DFT results

- an O vacancy near the interface of SiO2 on Si(111), 2.5 Å into the amorphous SiO2 from interface 2, at a site bonded to 2 Si: HISS (remark: one site in one model; a metastable level in HSE06; a lower state of another sort isn't counted; the same calculation in HSE06 missed its lab check) thermodynamic transition level ε(+2/+1) relative to the Si valence band maximum 0.95 eV
- one Co atom on suspended single-layer 1H-WS₂ with one O substituting for S on the upper side, transition state for permeation through the layer: r2SCAN+rVV10 Δz from the sheet mid-plane (positive upward) -0.03 Å, Q_B(Co) 0.27 e, Hirshfeld moment on Co 0.61 μ_B, total magnetization 1 μ_B, shortest Co-W distance 2.17 Å, shortest Co-S distance 2.37 Å